Relaxed structures from a DFT study of these cases:
- an O vacancy with 2 N in place of 2 O beside it near the interface of Al2O3 on GaN(0001)
- an O vacancy near the interface of Al2O3 on GaN(0001)

They can include metastable forms and reference structures, such as a clean host or a free molecule. Learned potentials proposed many of the starting structures, and made any amorphous part.

A periodic cell (Al52Ga75H4N77O76, charge +2), relaxed in r2SCAN:
284
Lattice="11.4785 0 0 -0.4415 11.47 0 -0.3313 -0.3754 23.6772" pbc="T T T"
N 5.569 3.239 0.005
N 8.727 2.449 0.135
N 2.519 4.019 0.123
N 10.941 4.793 0.09
N 7.837 5.497 0.067
N 6.929 8.551 0.13
N 0.779 10.103 0.1
N 6.515 0.162 0.235
N 0.326 1.692 0.199
N 4.717 6.273 0.202
N 3.85 9.342 0.178
N 1.65 7.066 0.266
N 10.017 7.839 0.296
N 9.134 10.889 0.277
Ga 5.148 1.477 0.706
Ga 2.145 2.2 0.725
Ga 7.342 3.729 0.71
Ga 10.466 3.022 0.769
Ga 4.299 4.474 0.798
Ga 1.193 5.246 0.818
Ga 9.571 5.999 0.807
Ga 6.528 6.755 0.794
Ga 5.627 9.816 0.815
Ga 2.536 10.632 0.786
Ga 10.937 11.353 0.829
Ga 8.276 0.722 0.864
Ga 3.441 7.565 0.857
Ga 0.314 8.354 0.861
Ga 8.65 9.084 0.889
N 5.173 1.436 2.683
N 2.106 2.198 2.687
N 10.493 2.971 2.721
N 7.38 3.724 2.692
N 4.3 4.487 2.743
N 6.514 6.784 2.744
N 2.534 10.617 2.734
N 8.27 0.68 2.786
N 1.214 5.259 2.756
N 9.599 6.009 2.756
N 3.42 7.555 2.783
N 0.337 8.325 2.786
N 8.699 9.083 2.808
N 5.626 9.841 2.754
N 10.937 11.372 2.757
Ga 6.489 0.166 3.376
Ga 3.421 0.932 3.366
Ga 0.344 1.697 3.365
Ga 8.717 2.476 3.367
Ga 5.627 3.208 3.359
Ga 2.539 3.974 3.377
Ga 10.93 4.745 3.396
Ga 7.826 5.498 3.372
Ga 4.752 6.269 3.388
Ga 1.656 7.037 3.414
Ga 10.038 7.798 3.398
Ga 6.934 8.562 3.42
Ga 3.858 9.347 3.398
Ga 0.783 10.107 3.415
Ga 9.163 10.872 3.404
N 6.501 0.153 5.325
N 3.419 0.922 5.321
N 0.35 1.681 5.319
N 8.729 2.454 5.32
N 5.631 3.212 5.316
N 2.546 3.975 5.334
N 10.942 4.737 5.348
N 7.834 5.508 5.324
N 4.756 6.276 5.338
N 10.052 7.798 5.347
N 3.86 9.336 5.346
N 9.179 10.858 5.346
N 1.661 7.03 5.357
N 6.949 8.567 5.365
N 0.782 10.093 5.356
Ga 8.277 0.658 5.937
Ga 7.398 3.723 5.947
Ga 5.182 1.431 5.957
Ga 2.106 2.196 5.976
Ga 10.501 2.943 5.958
Ga 4.314 4.494 5.963
Ga 1.232 5.248 5.993
Ga 9.602 6.01 5.956
Ga 6.518 6.778 5.989
Ga 3.43 7.546 5.976
Ga 0.34 8.306 5.987
Ga 8.727 9.073 5.978
Ga 5.622 9.843 5.989
Ga 2.544 10.612 5.987
Ga 10.943 11.372 5.981
N -0.078 -0.11 7.941
N 8.284 0.63 7.879
N 5.18 1.431 7.906
N 2.115 2.198 7.943
N 10.514 2.918 7.915
N 7.407 3.715 7.895
N 4.326 4.512 7.922
N 9.609 5.997 7.904
N 3.433 7.54 7.924
N 0.351 8.296 7.942
N 8.741 9.063 7.934
N 5.617 9.836 7.948
N 2.541 10.607 7.941
N 1.246 5.245 7.964
N 6.532 6.783 7.954
Ga 6.517 0.168 8.533
Ga 8.719 2.409 8.484
Ga 5.637 3.215 8.515
Ga 10.93 4.72 8.504
Ga 10.063 7.77 8.547
Ga 9.183 10.858 8.544
Ga 3.427 0.914 8.575
Ga 0.368 1.659 8.583
Ga 2.592 3.969 8.576
Ga 7.855 5.487 8.553
Ga 4.756 6.298 8.588
Ga 1.69 7.047 8.593
Ga 6.967 8.582 8.557
Ga 3.839 9.311 8.585
Ga 0.791 10.072 8.589
N 8.707 2.373 10.408
N 10.936 4.679 10.45
N 6.503 0.192 10.476
N 3.412 0.92 10.543
N 5.636 3.222 10.453
N 7.868 5.468 10.53
N 10.061 7.734 10.497
N 6.973 8.617 10.546
N 3.8 9.293 10.529
N 9.21 10.852 10.492
N 0.386 1.643 10.597
N 2.644 3.976 10.577
N 4.788 6.337 10.557
N 1.699 7.036 10.569
N 0.795 10.037 10.561
Ga 10.433 2.884 10.973
Ga 1.243 5.229 10.973
Ga 5.566 9.885 11.039
Ga 5.186 1.466 11.088
Ga 7.413 3.651 11.05
Ga 6.574 6.8 11.079
Ga 8.78 9.084 11.064
Ga -0.083 -0.165 11.174
Ga 8.277 0.62 11.186
Ga 2.148 2.212 11.216
Ga 4.433 4.554 11.16
Ga 9.653 5.942 11.151
Ga 0.326 8.251 11.164
Ga 2.538 10.601 11.198
Ga 3.453 7.543 11.398
H 8.347 0.464 12.717
O 7.381 3.136 12.844
O 0.926 5.195 12.808
O 5.013 10.17 12.764
O 10.317 2.954 12.857
O 5.238 4.672 12.919
O 9.057 8.884 12.932
O 4.855 1.745 12.967
O 9.482 6.007 13.033
O 6.778 6.971 12.988
O -0.36 10.872 13.029
O 0.215 8.022 13.102
O 2.436 11.124 13.061
O 1.863 2.6 13.157
N 3.126 7.185 13.252
Al 0.395 3.629 13.447
Al 8.423 7.367 13.547
Al 1.402 6.727 13.608
Al 4.49 0.111 13.82
Al 5.731 3.135 13.753
Al 8.798 3.036 13.898
Al 10.604 9.34 13.871
Al 5.524 6.098 13.951
Al 1.034 11.174 14.142
Al 5.643 9.854 14.323
O 6.261 0.151 14.535
N 4.051 6.989 14.478
Al 2.879 2.594 14.662
O 8.906 1.506 14.836
O 11.08 4.223 14.847
Al 9.902 5.59 14.84
O 4.291 3.603 15.01
O 8.579 4.446 15
O 6.876 8.857 15.022
O 9.265 7.341 15.119
O 0.692 9.726 15.138
O 4.111 9.945 15.144
O 0.645 0.913 15.178
O 3.551 0.986 15.199
O 9.575 10.278 15.153
O 6.722 2.859 15.26
O 1.445 6.107 15.302
Al 10.334 0.567 15.361
Al 7.247 1.117 15.552
O 6.495 5.979 15.55
O 1.734 3.246 15.837
Al 2.979 6.636 15.967
Al 8.193 9.639 16.011
Al 0.561 4.736 16.233
Al 7.288 4.282 16.254
Al 6.55 7.583 16.281
O 10.662 5.946 16.518
O 7.533 11.116 16.623
O 2.448 8.212 16.742
Al 3.877 9.291 16.705
Al 4.438 0.907 16.768
Al 0.773 2.007 16.783
Al 4.306 3.992 16.75
Al 0.921 9.181 16.783
O 10.515 1.383 16.906
O 6.149 1.214 17.047
Al 9.691 7.353 16.981
O 8.023 8.197 17.108
O 3.242 5.367 17.236
O 5.155 8.084 17.279
O 10.717 8.804 17.305
O 3.879 2.428 17.479
O 5.916 4.372 17.489
O 0.038 3.577 17.587
O 8.641 3.995 17.613
O 3.844 10.81 17.63
Al 9.722 2.576 17.929
Al 7.231 0.355 18.076
O 1.603 1.418 18.25
O 1.416 9.873 18.42
O 8.504 1.348 18.675
O 9.589 6.823 18.741
Al 8.988 5.146 18.946
Al 10.327 9.484 18.944
Al 4.962 7.674 19.055
Al 3.325 2.356 19.163
O 8.675 10.122 19.21
O 5.934 10.791 19.237
Al 1.548 -0.006 19.284
O 2.162 3.756 19.314
Al 5.827 4.588 19.293
Al 2.856 5.399 19.335
O 1.527 6.622 19.293
O -0.645 11.129 19.283
Al 0.358 3.461 19.44
O 4.589 5.988 19.371
O 3.625 8.799 19.392
O 10.572 2.236 19.503
Al 4.106 10.646 19.477
Al 1.779 8.432 19.58
O 3.405 0.591 19.724
Al 9.833 0.614 19.651
O 10.635 4.825 19.669
O 4.826 3.223 19.806
O 7.464 5.063 19.813
Al -0.321 6.602 19.757
Al 7.141 9.642 19.815
O 6.435 8.081 19.854
O -0.082 8.407 19.863
O 1.542 -0.277 21.175
O 0.565 3.582 21.341
O 2.969 5.21 21.303
O 9.279 0.626 21.372
O 6.7 2.05 21.404
O 1.893 8.642 21.403
O 3.948 10.56 21.364
O 10.75 6.358 21.534
O 3.34 2.307 21.56
O 8.925 3.841 21.617
O 5.743 4.79 21.592
O 7.294 9.701 21.573
Al 3.147 0.46 21.721
Al 5.231 2.933 21.652
O 7.999 6.915 21.696
O 4.774 7.636 21.7
Al 10.597 4.517 21.85
Al 7.553 5.109 21.755
O 10.066 9.288 21.752
Al 8.319 2.125 21.936
Al 2.226 3.688 21.934
Al 6.595 8.056 21.88
Al 0.435 9.654 21.89
Al 4.416 5.902 22.032
Al 3.553 8.946 22.007
Al 8.768 10.484 22.14
Al 9.609 7.544 22.156
H 6.213 -0.223 22.89
H -0.014 1.301 22.855
H 1.312 6.713 22.923
N 3.081 0.511 23.669

A periodic cell (Al52Ga75H4N77O76, charge -2), relaxed in r2SCAN:
284
Lattice="11.4785 0 0 -0.4415 11.47 0 -0.3313 -0.3754 23.6772" pbc="T T T"
N 7.865 5.505 0.044
N 0.802 10.1 0.039
N 8.745 2.466 0.123
N 2.534 4.019 0.05
N 10.955 4.799 0.109
N 6.54 0.181 0.229
N 0.339 1.698 0.186
N 4.755 6.272 0.164
N 1.687 7.074 0.247
N 6.967 8.565 0.151
N 3.908 9.374 0.169
N 10.043 7.846 0.311
N 9.15 10.904 0.283
Ga 5.157 1.494 0.666
Ga 2.165 2.213 0.681
Ga 7.357 3.748 0.677
Ga 4.31 4.475 0.736
Ga 2.55 10.634 0.736
Ga 10.482 3.026 0.762
Ga 1.231 5.247 0.777
Ga 9.582 6.011 0.799
Ga 6.558 6.759 0.766
Ga 3.486 7.583 0.802
Ga 0.346 8.368 0.83
Ga 5.666 9.834 0.815
Ga 10.969 11.346 0.789
Ga 8.299 0.741 0.852
Ga 8.682 9.098 0.887
N 5.182 1.448 2.662
N 2.11 2.211 2.661
N 10.501 2.98 2.716
N 7.393 3.736 2.677
N 4.303 4.496 2.706
N 1.226 5.269 2.729
N 6.527 6.793 2.728
N 3.435 7.569 2.744
N 2.538 10.626 2.704
N 10.952 11.38 2.734
N 8.284 0.698 2.779
N 9.609 6.02 2.753
N 0.352 8.337 2.765
N 8.718 9.098 2.81
N 5.645 9.86 2.755
Ga 3.426 0.942 3.334
Ga 0.353 1.703 3.35
Ga 5.634 3.223 3.329
Ga 6.502 0.189 3.365
Ga 8.724 2.493 3.365
Ga 2.545 3.984 3.355
Ga 10.943 4.757 3.384
Ga 7.835 5.506 3.361
Ga 4.758 6.278 3.353
Ga 1.671 7.048 3.386
Ga 10.056 7.809 3.388
Ga 6.951 8.572 3.405
Ga 3.865 9.361 3.367
Ga 0.793 10.117 3.4
Ga 9.178 10.89 3.396
N 6.509 0.178 5.313
N 3.412 0.935 5.292
N 0.34 1.69 5.306
N 8.731 2.472 5.318
N 5.633 3.227 5.291
N 2.531 3.986 5.314
N 10.935 4.752 5.336
N 7.834 5.518 5.31
N 4.749 6.29 5.305
N 1.655 7.043 5.331
N 10.055 7.809 5.337
N 6.956 8.582 5.345
N 3.857 9.355 5.314
N 0.774 10.103 5.343
N 9.179 10.878 5.34
Ga 5.173 1.447 5.939
Ga 4.305 4.504 5.936
Ga 11.383 -0.086 5.995
Ga 8.284 0.68 5.953
Ga 2.094 2.201 5.971
Ga 10.502 2.96 5.97
Ga 7.397 3.739 5.955
Ga 1.218 5.267 5.994
Ga 9.595 6.026 5.964
Ga 6.514 6.792 5.965
Ga 3.421 7.565 5.957
Ga 0.338 8.316 5.998
Ga 8.734 9.089 5.979
Ga 5.622 9.861 5.962
Ga 2.536 10.625 5.976
N -0.091 -0.1 7.947
N 8.291 0.663 7.896
N 5.157 1.442 7.878
N 2.081 2.195 7.927
N 10.507 2.94 7.92
N 7.402 3.734 7.902
N 4.301 4.514 7.877
N 9.576 6.021 7.905
N 6.515 6.805 7.907
N 3.411 7.571 7.889
N 0.333 8.303 7.947
N 8.744 9.082 7.924
N 5.617 9.865 7.9
N 2.516 10.62 7.917
N 1.204 5.266 7.955
Ga 6.507 0.193 8.518
Ga 8.729 2.444 8.538
Ga 5.619 3.223 8.5
Ga 2.553 3.978 8.541
Ga 4.733 6.316 8.542
Ga 6.959 8.603 8.534
Ga 3.404 0.921 8.58
Ga 0.334 1.664 8.633
Ga 10.879 4.746 8.553
Ga 7.819 5.525 8.581
Ga 1.686 7.066 8.63
Ga 10.047 7.78 8.596
Ga 3.84 9.343 8.572
Ga 0.774 10.077 8.619
Ga 9.179 10.866 8.586
N 6.506 0.245 10.441
N 5.617 3.216 10.423
N 3.377 0.925 10.531
N 8.733 2.437 10.467
N 2.578 3.973 10.496
N 10.823 4.731 10.489
N 7.781 5.522 10.548
N 4.737 6.328 10.452
N 10.028 7.745 10.54
N 6.955 8.646 10.469
N 3.834 9.379 10.483
N 9.195 10.86 10.529
N 0.328 1.627 10.628
N 1.701 7.039 10.584
N 0.773 10.019 10.575
Ga 4.367 4.554 11.038
Ga 1.19 5.233 10.959
Ga 5.595 9.942 11.014
Ga 5.152 1.466 11.111
Ga 10.463 2.936 11.141
Ga 7.377 3.694 11.054
Ga 6.454 6.854 11.103
Ga 8.734 9.086 11.127
Ga 8.27 0.658 11.175
Ga 2.103 2.218 11.205
Ga 0.32 8.22 11.24
Ga 2.519 10.592 11.205
Ga 9.519 6.006 11.295
Ga -0.537 11.255 11.305
Ga 3.533 7.617 11.52
H 8.303 0.582 12.706
O 0.772 5.005 12.708
O 4.921 4.622 12.834
O 5.359 10.202 12.834
O 7.343 3.237 12.859
O 6.469 7.382 12.895
O 4.925 1.636 12.962
O 1.863 2.519 13.037
O 8.942 8.917 12.962
O 10.384 2.946 13.082
O 0.083 7.839 13.101
O -0.333 10.677 13.104
O 2.496 10.865 13.081
O 8.977 6.082 13.158
Al 5.659 3.138 13.706
Al 8.069 7.587 13.739
Al 5.312 8.626 13.699
Al 0.468 3.632 13.79
Al 0.81 6.376 13.839
Al 8.753 2.862 13.899
Al 4.141 11.216 13.887
Al 4.03 5.503 14.133
Al 10.491 9.129 14.081
Al 1.076 10.997 14.295
N 2.405 6.119 14.508
Al 2.771 2.4 14.574
O 8.695 1.306 14.787
O 4.084 3.593 14.866
O -0.287 5.233 14.854
O 6.829 8.52 14.937
O 4.266 9.503 14.884
Al 9.382 5.705 14.962
O 5.633 0.471 15.11
O 9.586 7.615 15.107
O 0.481 0.683 15.25
O 3.189 0.766 15.169
O 6.644 2.967 15.24
O 8.955 3.997 15.185
O 0.663 9.475 15.184
O 9.383 10.216 15.238
O 1.3 3.107 15.338
Al 10.187 0.459 15.407
Al 7.102 1.179 15.662
O 7.58 5.957 15.693
N 4.791 6.151 15.662
Al 7.898 9.582 15.988
Al 2.83 6.564 16.218
Al 6.293 7.126 16.153
Al 7.47 4.219 16.309
Al 4.585 0.969 16.528
Al 4.43 4.317 16.6
Al 0.072 5.249 16.63
Al 4.14 9.301 16.603
O 7.285 11.081 16.62
Al 0.651 2.029 16.655
O 0.896 6.792 16.737
O 10.366 1.55 16.81
O 2.763 8.27 16.792
Al 0.992 8.697 16.775
O 9.867 5.844 16.985
Al 9.586 7.611 17.047
O 3.908 2.544 17.194
O 7.994 8.31 17.184
O 6.243 1.499 17.279
O 5.384 8.211 17.36
O 10.773 8.866 17.421
O 0.173 3.711 17.537
O 6.022 4.486 17.462
O 3.075 5.211 17.478
O 4.038 10.854 17.48
O 8.566 3.854 17.781
Al 9.556 2.469 18.042
Al 7.179 0.366 18.128
O 1.613 1.423 18.062
O 1.564 9.789 18.447
Al 9.104 5.37 18.718
O 8.545 1.184 18.783
Al 3.339 2.37 18.863
O 9.688 7.179 19.045
Al 5.072 7.712 19.031
Al 10.354 9.387 19.05
Al 1.614 -0.04 19.109
Al 5.907 4.634 19.239
O -0.573 11.095 19.222
Al 2.901 5.359 19.309
O 5.955 10.781 19.29
Al 0.349 3.514 19.391
O 4.653 6.034 19.393
O 8.761 10.143 19.425
Al 4.128 10.678 19.366
O 10.617 2.224 19.468
O 2.176 3.657 19.464
O 1.617 6.661 19.472
O 3.766 8.838 19.488
O 3.426 0.639 19.579
O 10.702 4.953 19.57
Al 1.94 8.464 19.639
Al 9.925 0.53 19.7
O 4.836 3.254 19.702
O 7.567 5.195 19.741
Al 7.175 9.643 19.836
Al -0.217 6.701 19.869
O 6.504 8.075 19.943
O 0.088 8.548 20.104
O 1.596 -0.279 21.113
O 0.537 3.607 21.338
O 3.041 5.184 21.297
O 3.989 10.654 21.336
O 9.37 0.657 21.429
O 6.744 2.069 21.368
Al 5.243 2.928 21.542
O 5.811 4.78 21.531
O 2.035 8.65 21.474
O 3.439 2.286 21.604
O 8.964 3.853 21.602
Al 7.612 5.139 21.646
O 10.803 6.357 21.612
O 7.263 9.753 21.621
Al 3.166 0.477 21.66
O 8.03 6.93 21.747
Al 2.259 3.654 21.798
O 4.842 7.652 21.761
O 10.042 9.285 21.8
Al 0.482 9.604 21.757
Al 8.359 2.141 21.914
Al 10.614 4.537 21.879
Al 6.635 8.075 21.882
Al 4.48 5.908 21.972
Al 3.67 9.015 21.975
Al 8.771 10.491 22.135
Al 9.63 7.554 22.163
H -0.017 1.309 22.842
H 6.242 -0.219 22.885
H 1.35 6.728 22.904
N 3.091 0.517 23.653
N 5.272 2.873 23.66

A periodic cell (Al52Ga75H4N77O76, charge -1, net moment 1 μB), relaxed in r2SCAN:
284
Lattice="11.4785 0 0 -0.4415 11.47 0 -0.3313 -0.3754 23.6772" pbc="T T T"
N 7.862 5.504 0.039
N 0.803 10.101 0.044
N 8.741 2.467 0.118
N 2.533 4.022 0.064
N 10.957 4.795 0.099
N 6.539 0.182 0.235
N 0.339 1.699 0.19
N 4.753 6.274 0.167
N 6.967 8.566 0.157
N 3.906 9.374 0.174
N 1.685 7.074 0.251
N 10.045 7.846 0.307
N 9.157 10.909 0.291
Ga 5.159 1.496 0.67
Ga 2.162 2.213 0.691
Ga 7.354 3.748 0.676
Ga 4.314 4.476 0.744
Ga 2.551 10.637 0.739
Ga 10.479 3.024 0.761
Ga 1.224 5.25 0.784
Ga 9.58 6.009 0.792
Ga 6.558 6.758 0.769
Ga 3.483 7.583 0.809
Ga 0.345 8.369 0.834
Ga 5.665 9.836 0.823
Ga 10.971 11.347 0.8
Ga 8.297 0.742 0.855
Ga 8.684 9.1 0.889
N 5.179 1.444 2.666
N 2.107 2.207 2.667
N 10.495 2.975 2.716
N 7.388 3.731 2.677
N 4.301 4.492 2.711
N 1.22 5.265 2.733
N 9.604 6.016 2.748
N 6.523 6.791 2.731
N 2.536 10.625 2.707
N 10.947 11.377 2.742
N 8.278 0.694 2.782
N 3.431 7.566 2.75
N 0.348 8.334 2.769
N 8.713 9.097 2.812
N 5.64 9.857 2.761
Ga 3.424 0.938 3.341
Ga 5.632 3.217 3.335
Ga 6.497 0.185 3.371
Ga 0.348 1.701 3.353
Ga 8.718 2.487 3.369
Ga 2.542 3.979 3.355
Ga 10.934 4.752 3.38
Ga 7.831 5.501 3.359
Ga 4.755 6.275 3.355
Ga 1.666 7.045 3.387
Ga 10.049 7.805 3.385
Ga 6.946 8.57 3.409
Ga 3.861 9.358 3.372
Ga 0.791 10.115 3.402
Ga 9.171 10.887 3.402
N 6.5 0.168 5.321
N 3.409 0.926 5.302
N 0.334 1.683 5.31
N 8.72 2.459 5.325
N 5.628 3.215 5.299
N 2.527 3.975 5.315
N 10.922 4.741 5.333
N 7.825 5.509 5.311
N 4.743 6.282 5.309
N 1.647 7.035 5.335
N 10.041 7.802 5.335
N 3.85 9.348 5.323
N 0.769 10.099 5.345
N 9.167 10.873 5.349
N 6.946 8.578 5.352
Ga 4.301 4.494 5.931
Ga 11.373 -0.093 5.993
Ga 8.268 0.67 5.969
Ga 5.17 1.435 5.953
Ga 2.089 2.191 5.971
Ga 10.491 2.949 5.968
Ga 7.391 3.73 5.958
Ga 1.206 5.251 5.978
Ga 9.586 6.018 5.958
Ga 6.509 6.786 5.964
Ga 3.415 7.557 5.951
Ga 0.324 8.313 5.983
Ga 8.723 9.083 5.981
Ga 5.615 9.857 5.973
Ga 2.529 10.617 5.98
N -0.103 -0.112 7.947
N 8.261 0.645 7.921
N 5.154 1.425 7.899
N 2.076 2.18 7.931
N 10.493 2.923 7.92
N 7.395 3.723 7.909
N 4.298 4.501 7.877
N 1.188 5.24 7.941
N 9.566 6.009 7.901
N 6.507 6.797 7.91
N 3.398 7.556 7.894
N 0.313 8.3 7.932
N 8.728 9.074 7.928
N 5.601 9.857 7.92
N 2.509 10.607 7.928
Ga 8.718 2.426 8.543
Ga 5.615 3.209 8.504
Ga 2.549 3.965 8.529
Ga 10.861 4.727 8.544
Ga 4.731 6.297 8.52
Ga 6.946 8.595 8.546
Ga 6.483 0.172 8.578
Ga 3.4 0.908 8.587
Ga 0.324 1.652 8.625
Ga 7.811 5.516 8.577
Ga 1.647 7.042 8.563
Ga 10.03 7.77 8.584
Ga 3.832 9.333 8.567
Ga 0.762 10.067 8.615
Ga 9.167 10.859 8.588
N 5.615 3.211 10.428
N 6.454 0.203 10.53
N 3.372 0.9 10.543
N 8.724 2.41 10.476
N 2.58 3.964 10.484
N 10.806 4.712 10.486
N 7.77 5.514 10.545
N 4.73 6.317 10.452
N 1.638 7.008 10.521
N 10.015 7.732 10.528
N 6.947 8.633 10.48
N 3.81 9.337 10.503
N 9.186 10.857 10.532
N 0.322 1.615 10.619
N 0.765 10.005 10.575
Ga 1.167 5.193 10.937
Ga 7.382 3.684 11.04
Ga 10.458 2.915 11.142
Ga 4.363 4.532 11.053
Ga 6.459 6.846 11.129
Ga 8.733 9.083 11.116
Ga 5.581 9.874 11.117
Ga 8.252 0.636 11.196
Ga 5.117 1.484 11.168
Ga 2.097 2.204 11.179
Ga 3.407 7.549 11.232
Ga 0.29 8.215 11.229
Ga 2.503 10.581 11.221
Ga 9.509 5.998 11.287
Ga -0.543 11.251 11.305
H 8.287 0.551 12.729
O 0.813 4.995 12.697
O 4.973 4.704 12.834
O 7.38 3.256 12.853
O 6.486 7.376 12.902
O 9.001 8.939 12.945
O 5.235 9.933 12.923
O 4.789 1.876 12.982
O 1.888 2.507 13.002
O 10.425 2.937 13.086
O 0.123 7.841 13.092
O -0.305 10.695 13.105
O 2.51 10.826 13.101
O 8.999 6.11 13.152
Al 5.721 3.233 13.697
Al 8.094 7.633 13.705
Al 0.532 3.613 13.784
Al 0.843 6.369 13.823
Al 8.793 2.878 13.893
Al 5.318 8.402 14.028
Al 4.121 10.999 13.99
Al 4.136 5.627 14.123
Al 10.535 9.138 14.078
Al 1.091 11.018 14.3
N 2.466 6.148 14.449
Al 2.92 2.401 14.456
O 8.725 1.323 14.778
O -0.25 5.223 14.834
O 4.157 3.737 14.934
Al 9.412 5.73 14.946
O 6.975 8.629 14.914
O 5.661 0.468 15.027
O 4.233 9.527 15.03
O 9.636 7.63 15.105
O 0.526 0.717 15.245
O 3.23 0.766 15.167
O 6.668 2.978 15.231
O 8.964 4.029 15.164
N 4.919 6.849 15.228
O 0.697 9.494 15.191
O 9.464 10.256 15.244
O 1.436 3.105 15.305
Al 10.235 0.505 15.393
Al 7.116 1.179 15.623
O 7.599 5.982 15.728
Al 7.994 9.643 15.985
Al 2.835 6.667 16.147
Al 6.469 7.3 16.204
Al 7.476 4.246 16.28
Al 4.603 0.899 16.501
Al 0.72 2.063 16.632
Al 0.094 5.271 16.604
O 7.313 11.104 16.614
Al 4.353 4.061 16.71
O 0.918 6.817 16.657
Al 4.156 9.266 16.727
O 10.41 1.602 16.785
Al 0.992 8.738 16.794
O 2.753 8.281 16.894
O 9.897 5.847 16.97
Al 9.613 7.608 17.043
O 7.997 8.297 17.138
O 6.235 1.491 17.231
O 3.878 2.435 17.234
O 5.947 4.547 17.373
O 3.205 5.29 17.354
O 10.771 8.883 17.428
O 0.23 3.739 17.492
O 5.432 8.218 17.451
O 4.06 10.854 17.524
O 8.544 3.866 17.757
Al 9.556 2.485 18.012
Al 7.179 0.381 18.114
O 1.603 1.45 18.112
O 1.551 9.817 18.456
Al 9.108 5.376 18.699
O 8.548 1.206 18.755
Al 3.314 2.342 18.92
O 9.684 7.184 19.021
Al 1.601 -0.029 19.14
Al 5.088 7.725 19.105
Al 10.348 9.402 19.062
Al 5.904 4.656 19.197
O -0.583 11.108 19.239
Al 2.917 5.394 19.269
O 5.966 10.822 19.311
O 10.615 2.258 19.439
Al 0.37 3.531 19.35
O 2.2 3.719 19.365
O 4.655 6.043 19.391
O 1.624 6.676 19.422
O 8.748 10.154 19.398
Al 4.144 10.698 19.411
O 10.713 4.964 19.529
O 3.771 8.86 19.504
O 3.421 0.632 19.613
Al 1.941 8.481 19.631
Al 9.922 0.562 19.691
O 4.848 3.264 19.662
O 7.554 5.209 19.707
Al -0.217 6.706 19.853
Al 7.174 9.681 19.87
O 6.53 8.102 19.978
O 0.087 8.545 20.095
O 1.591 -0.274 21.126
O 0.563 3.627 21.301
O 3.04 5.194 21.288
O 9.37 0.671 21.419
O 6.743 2.084 21.352
O 3.994 10.661 21.358
Al 5.248 2.947 21.533
O 5.808 4.787 21.524
O 2.034 8.652 21.468
O 3.427 2.311 21.567
O 8.966 3.863 21.582
Al 7.61 5.144 21.638
O 10.802 6.353 21.592
O 7.272 9.774 21.647
Al 3.162 0.485 21.674
O 8.036 6.93 21.745
Al 2.261 3.681 21.834
O 4.843 7.655 21.751
O 10.044 9.29 21.791
Al 0.483 9.606 21.766
Al 8.355 2.151 21.911
Al 10.623 4.533 21.868
Al 6.647 8.086 21.899
Al 4.478 5.911 21.978
Al 3.666 9.016 21.984
Al 8.786 10.508 22.146
Al 9.636 7.554 22.159
H -0.013 1.303 22.846
H 6.241 -0.222 22.891
H 1.349 6.728 22.907
N 3.091 0.526 23.654
N 5.267 2.875 23.653
